First-principles data

ScAu3 (space group Pmmn), (100) surface, 7.2 Å film by PET-OMat-S (machine-learned potential) => surface energy 1.0 J/m²
HfPdIn (space group P-62m), (10-10) slab, thickness t = 13.1 Å by GGA-PBEsol => surface energy 1.9 J/m²
Sc3Cu (space group Immm), (010) surface, 9.5 Å film by r2SCAN meta-GGA => surface energy 1.2 J/m²
Sr5Se4Te (space group I4/m), (100) slab, thickness t = 19.9 Å by PBEsol+D3(BJ) (remark: doubtful: it includes the strain energy of another functional's geometry) => surface energy 0.8 J/m²
Sr3Al2Ge2 (space group Immm), (010) slab, thickness t = 4.8 Å by PET-OMat-S (machine-learned potential) => surface energy 0.5 J/m²
TaNi5 (space group Cmmm), (100) slab, thickness t = 5.4 Å by vdW-DF3-opt1 (remark: doubtful: it includes the strain energy of another functional's geometry) => surface energy 2.9 J/m²
VFeSb (space group P63/mmc), (11-20) surface, 4.3 Å film by GGA-PBEsol (remark: doubtful) => surface energy 0.9 J/m²
Sc5RhAg4 (space group P4/mmm), (101) slab, thickness t = 13.0 Å by GGA-PBEsol => surface energy 1.5 J/m²
PbFe2SnO6 (space group Pmn21), (010) surface, 11.0 Å film by HSE06 hybrid DFT (remark: not the ground state; doubtful: it includes the strain energy of another functional's geometry) => surface energy 0.6 J/m²
CoNi2Au3Sn6 (space group C2/m), (100) slab, thickness t = 12.7 Å by HSE03 (remark: doubtful: it includes the strain energy of another functional's geometry) => surface energy 1.1 J/m²
Ca3VN3 (space group Cmcm), (001) slab, thickness t = 5.0 Å by DFT-LDA (remark: doubtful: it includes the strain energy of another functional's geometry) => surface energy 1.0 J/m²
Ni3Ge (space group I4/mmm), (100) surface, 5.4 Å film by WC (remark: doubtful: it includes the strain energy of another functional's geometry) => surface energy 2.1 J/m²
ThNiSi (space group I41md), (100) slab, thickness t = 8.1 Å by SevenNet-0 (machine-learned potential) => surface energy 1.4 J/m²
caesium calcium bromide (CsCaBr3) (space group Cmcm), (100) slab, thickness t = 4.3 Å by r2SCAN meta-GGA => surface energy 0.2 J/m²
HfNb3C2N2 (space group Cm), (010) surface, 6.1 Å film by HISS (remark: doubtful: it includes the strain energy of another functional's geometry) => surface energy 3.1 J/m²
Ti2Ru3Ni2Al3 (space group P4mm), (110) surface, 6.4 Å film by HSE06 hybrid DFT (remark: doubtful: it includes the strain energy of another functional's geometry) => surface energy 2.4 J/m²
Mg2La3In4 (space group C2/m), (010) surface, 7.4 Å film by HSE06 hybrid DFT (remark: doubtful: it includes the strain energy of another functional's geometry) => surface energy 1.0 J/m²
GdFeO3-type lanthanum titanium trioxide, (100) slab, thickness t = 11.2 Å by HISS (remark: doubtful: it includes the strain energy of another functional's geometry) => surface energy 1.1 J/m²
TaV2Si6 (space group C222), (001) slab, thickness t = 19.2 Å by DFT-LDA (remark: doubtful: it includes the strain energy of another functional's geometry) => surface energy 2.5 J/m²
SrMgHfPt2 (space group I-4m2), (100) slab, thickness t = 8.7 Å by GGA-PBEsol => surface energy 1.2 J/m²
Ga2Al3N5 (space group C2/m), (010) surface, 8.2 Å film by PET-OMat-S (machine-learned potential) => surface energy 1.0 J/m²
Sc3BiTe2 (space group Immm), (001) slab, thickness t = 12.4 Å by r2SCAN meta-GGA => surface energy 0.7 J/m²
Li2SiO3 (space group Cmc21), (110) surface, 4.7 Å film by GGA-PBEsol => surface energy 1.0 J/m²
In2Ga3As2Sb3 (space group Imm2), (100) slab, thickness t = 8.6 Å by rev-vdW-DF2 (remark: doubtful: it includes the strain energy of another functional's geometry) => surface energy 0.5 J/m²
Mn4FePtNi4 (space group P4mm), (110) slab, thickness t = 6.1 Å by r2SCAN meta-GGA => surface energy 2.0 J/m²
PbGeTeO6 (space group P312), (11-20) slab, thickness t = 10.2 Å by HISS+SOC (remark: doubtful: it includes the strain energy of another functional's geometry) => surface energy 0.9 J/m²
BaAu2SnS4 (space group I222), (010) slab, thickness t = 3.8 Å by r2SCAN+SOC (remark: doubtful: it includes the strain energy of another functional's geometry) => surface energy 0.2 J/m²
NiAu4Zn3 (space group P4/mmm), (110) slab, thickness t = 6.6 Å by r2SCAN meta-GGA => surface energy 1.0 J/m²
Ag2CrGaF8 (space group Cmmm), (010) slab, thickness t = 3.8 Å by DFT-LDA (remark: doubtful: it includes the strain energy of another functional's geometry) => surface energy 0.2 J/m²
Rb3Li2I5 (space group Immm), (010) slab, thickness t = 6.1 Å by HSE06 hybrid DFT => surface energy 0.1 J/m²
Ni6Zn2Ge (space group P-62m), (10-10) slab, thickness t = 11.7 Å by GGA-PBEsol => surface energy 2.0 J/m²
ScAgCuIn (space group F-43m), (110) surface, 6.9 Å film by GGA-PBEsol => surface energy 1.3 J/m²